{"formula": "Sr2ZnCd3Ge2Si2", "sg": "C2", "xc": "r2SCAN+SOC", "remark": "doubtful: it includes the strain energy of another functional's geometry", "energy of formation [eV per atom]": -0.31}
{"formula": "CuAuCdGeTe4", "sg": "I-4", "xc": "SCAN+rVV10", "energy of formation [eV per atom]": -0.15}
{"formula": "Na4Ni5Pd", "sg": "Cm", "xc": "SOGGA", "energy of formation [eV per atom]": 0.46}
{"formula": "HfTiAsP", "sg": "P63mc", "xc": "vdW-DF3-opt1", "remark": "doubtful: it includes the strain energy of another functional's geometry", "energy of formation [eV per atom]": -1.22}
{"formula": "MgCd2ZnS4", "sg": "Pmm2", "xc": "DFT-PBEsol", "energy of formation [eV per atom]": -0.88}
{"formula": "LaWO4", "sg": "Cmmm", "xc": "DFT-r2SCAN", "energy of formation [eV per atom]": -2.68}
{"formula": "Ca2CuIn", "sg": "P4/mmm", "xc": "DFT-PBEsol", "energy of formation [eV per atom]": -0.24}
{"formula": "TlSeS", "sg": "P21/c", "xc": "DFT (LDA)", "remark": "doubtful: it includes the strain energy of another functional's geometry", "energy of formation [eV per atom]": -0.04}
{"formula": "ZrPtGe", "sg": "F-43m", "xc": "r2SCAN-L", "energy of formation [eV per atom]": -1.00}
{"formula": "CsAg2Cl3", "sg": "Immm", "xc": "GAM", "energy of formation [eV per atom]": -1.11}
{"formula": "TiGe2O6", "sg": "P-31m", "xc": "RPA@r2SCAN", "energy of formation [eV per atom]": -2.25}
{"formula": "TiIrZn2", "sg": "F-43m", "xc": "DFT-PBEsol", "energy of formation [eV per atom]": -0.41}